First-principles data

Calculations on S substituting for Si at the coincidence interface of tetragonal MoSi2(110) with bcc Ta(110) (substituting for Si 1.2 Å from the interface plane, one solute atom per 1.06 nm², matched at 3:7 surface cells, rotated by 24.7°, Ta strained by 1.4% and -3.1%) with r²SCAN (remark: not checked against measurements; an idealized interface, with no sites tried inside the Ta) yield a bulk-to-segregation-site energy difference for the solute, substitutional in bulk MoSi2 as reference (negative = exothermic segregation) of -1.07 eV.
With r²SCAN, we obtain for As on the Si site at the tetragonal MoSi2(110)/O-terminated α-quartz SiO2(0001) coincidence interface (Γ = 1/1.59 atoms/nm², 9:7 interface supercell, twisted by 19°, SiO2 lattice strained 4.4% and 4%) (remark: not checked against measurements; an idealized interface, with no sites tried inside the SiO2; the partner has distorted) a segregation energy at the most stable site, relative to a substitutional site in bulk MoSi2 (negative = favorable segregation) of -1.01 eV.
Calculations on Cu substituting for Mo at the coincidence interface of tetragonal MoSi2(110) with N-terminated TiN(111) (one solute atom per 0.71 nm², matched at 4:9 surface cells, rotated by 0.1°, TiN strained by 0.9% and 0.6%) with RPBE (remark: not checked against measurements; an idealized interface, with no sites tried inside the TiN; the solute relaxes over 1 Å off that site) yield a segregation energy at the most stable site, relative to a substitutional site in bulk MoSi2 (negative = favorable segregation) of -2.43 eV.